Simulation summary

[B3LYP] rhombohedral Cs4PbBr6 (remark: the highest of several in any direction): Γ-point LO phonon wavenumber = 117 cm-1
[DFT (r2SCAN)] cubic BaZrO3 (space group Pm-3m) (remark: the highest of several): Γ-point LO phonon wavenumber = 692 cm-1
[r²SCANh] orthorhombic NaNO2 (space group Imm2, orthorhombic) (remark: the highest of several in any direction): Γ-point LO phonon wavenumber = 1437 cm-1
[PBE+U] CoTiO3 (space group R-3) (remark: the highest of several in any direction): Γ-point LO phonon wavenumber = 718 cm-1
[optB88-vdW] rock-salt YbS (remark: the same as its TO mode, since it is a metal in this method): Γ-point LO phonon wavenumber = 222 cm-1; vs experiment: zone-centre LO phonon 276 cm⁻¹ (77 K, IR)
[DFT (PBE)] monoclinic Li3NiCoMnO6 (space group C2, monoclinic) (remark: the highest of several in any direction): Γ-point LO phonon wavenumber = 610 cm-1
[revPBE] m-LaVO4 (remark: the highest of several in any direction): Γ-point LO phonon wavenumber = 892 cm-1
[B3LYP] tetragonal Na3SbS4 (space group P-421c) (remark: the highest of several in any direction): Γ-point LO phonon wavenumber = 392 cm-1